DFT results

FeMn (space group R-3m) by LDA (remark: not the ground state; doubtful: it includes the strain energy of another functional's geometry) -> energy relative to the Pmma structure 97.91 meV/atom
tetragonal In$_5$Ni (space group P4/mmm) by vdW-DF3-opt2 (remark: doubtful: it includes the strain energy of another functional's geometry) -> energy relative to the Pmma structure 43.17 meV/atom
rock-salt GeSe (space group Fm-3m) by TM (remark: doubtful: it includes the strain energy of another functional's geometry) -> energy relative to the Pmma structure -22.51 meV/atom
orthorhombic LaNO$_2$Zr (space group I2$_1$2$_1$2$_1$) by MACE-MPA-0+D3(BJ) (machine-learned potential) -> energy relative to the Pmma structure -157.5 meV/atom
beta-PtTi by SevenNet-l3i5 (machine-learned potential) -> energy relative to the Pmma structure 113.5 meV/atom
MoIr (space group Pm-3m) by RPA@r2SCAN -> energy relative to the Pmma structure 678.0 meV/atom
Ti2AuAg (space group I4/mmm) by LDA (remark: doubtful: it includes the strain energy of another functional's geometry) -> energy relative to the Pmma structure 82.32 meV/atom
rhombohedral CuMo (space group R-3m) by SCAN (remark: doubtful: it includes the strain energy of another functional's geometry) -> energy relative to the Pmma structure 128.7 meV/atom
rhombohedral AgMo (space group R-3m) by LDA (remark: doubtful: it includes the strain energy of another functional's geometry) -> energy relative to the Pmma structure 16.93 meV/atom
NbPt (space group R-3m) by RPA@r2SCAN -> energy relative to the Pmma structure 324.9 meV/atom